DFT results

Formula & Space group & Theory & Remark & Result \\
\hline
gold(111) (Fm$\bar{3}$m) on top of Sr$_{3}$P$_{2}$O$_{8}$(01$\bar{1}$5) (R$\bar{3}$m), coincidence cell 2 & - & r²SCAN+rVV10 & this method failed a lab check: work of separation & separation work 0.715 J/m2 \\
junction between In$_{x}$Ga$_{1-x}$As (x = 0.4375) and In$_{0.4375}$Al$_{0.5}$Ga$_{0.0625}$As on In$_{0.4375}$Ga$_{0.5625}$As(001) & - & HSE06 + spin-orbit coupling & - & barrier height for electrons going from In$_{0.4375}$Ga$_{0.5625}$As to In$_{0.4375}$Al$_{0.5}$Ga$_{0.0625}$As 0.480 eV; barrier height for holes going from In$_{0.4375}$Ga$_{0.5625}$As to In$_{0.4375}$Al$_{0.5}$Ga$_{0.0625}$As 0.272 eV; computed band gap of In$_{0.4375}$Ga$_{0.5625}$As 0.710 eV; computed band gap of In$_{0.4375}$Al$_{0.5}$Ga$_{0.0625}$As 1.46 eV \\
junction between Al$_{x}$Ga$_{1-x}$As (x = 0.3125) and In$_{0.25}$Ga$_{0.75}$As$_{0.75}$P$_{0.25}$ on GaAs(001) & - & HSE06 + spin-orbit coupling & - & barrier height for electrons going from Al$_{0.3125}$Ga$_{0.6875}$As to In$_{0.25}$Ga$_{0.75}$As$_{0.75}$P$_{0.25}$ -0.337 eV; barrier height for holes going from Al$_{0.3125}$Ga$_{0.6875}$As to In$_{0.25}$Ga$_{0.75}$As$_{0.75}$P$_{0.25}$ -0.152 eV; computed band gap of Al$_{0.3125}$Ga$_{0.6875}$As 1.72 eV; computed band gap of In$_{0.25}$Ga$_{0.75}$As$_{0.75}$P$_{0.25}$ 1.23 eV \\
Pm-3m TbMg(110) on Pnma CsPbBr3(010), fit 2 & - & r²SCAN+rVV10 & - & shortest nearest-neighbor distance across the interface 2.68 Å; interface dipole -1.17 eV \\
ordered Mg$_{0.25}$Zn$_{0.75}$Te & I$\bar{4}$2m & r2SCAN & - & ΔE$_{f}$ -0.68 eV atom⁻¹ \\
diplatinum silicide (112) (I4/mmm) contact on SiGe(110) (F$\bar{4}$3m) & - & r²SCAN+rVV10 with HSE06 band edges & this method failed a lab check: a barrier's change between two metals on one substrate & n-type SBH 0.581 eV; p-type SBH 0.427 eV \\
tungsten(110) (Im$\bar{3}$m) on top of zirconia(110) (Pca2$_{1}$), coincidence cell 2 & - & r²SCAN+rVV10 & - & shortest nearest-neighbor distance across the interface 2.01 Å; interface dipole 2.16 eV \\
SrAg$_{5}$(0001) (P6/mmm) on top of zinc gallate (111) (Fd$\bar{3}$m) & - & r²SCAN+rVV10 & this method failed a lab check: work of separation & separation work 2.63 J/m2 \\